Experimentally, WO2 (P21/c) has a formation enthalpy of -1.97 eV/atom (298 K). When WO2 [Fm-3m] is calculated with TM (remark: doubtful: it includes the strain energy of another functional's geometry), the ΔE_f is -1.40 eV/atom.
We ran r2SCAN on a sheet of CdBr2 and found that its ΔE_f is -1.17 eV/atom.
We ran PBEsol on Zn2CoSn [P63/mmc] and found that its ΔE_f is -0.03 eV/atom.
When V5MoC4 [P4/m] is calculated with SCAN (remark: doubtful: it includes the strain energy of another functional's geometry), the ΔE_f is -0.30 eV/atom.